Computed values

Sb substituting for Pd in amorphous Pd80Si20, mean over sites by PBEsol on r2SCAN geometries (remark: the same calculation in r2SCAN missed its lab check; a learned potential made the glass; some hops differ from the host atom's; sites were chosen for an easy hop of the host's atom) => vacancy-hop activation energy relative to Pd self-diffusion (migration barrier difference minus binding energy) -0.23 eV
Ti substituting for Pd in amorphous Pd80Si20, mean over sites by RPBE on r2SCAN geometries (remark: the same calculation in r2SCAN missed its lab check; a learned potential made the glass; sites were chosen for an easy hop of the host's atom) => vacancy-hop activation energy relative to Pd self-diffusion (migration barrier difference minus binding energy) 0.18 eV